DFT results

At the HSE06 on r2SCAN geometries level, an O atom (bonded to 2 In and 2 Ga; 2.87 Å from the defect) at an O vacancy (charge 0; the missing O was bonded to 3 In and 1 Zn; nearest metals Zn at 1.7 Å, In at 1.8 Å, In at 2.6 Å, In at 3.1 Å and In at 3.3 Å) in amorphous InGaZnO4 (cooled at 3 K/ps) (remark: such values missed their lab check; a learned potential made the glass; the sign means little, as η is near 1) shows a ¹⁷O quadrupole coupling C_Q (eQV_zz/h) of -1.43 MHz.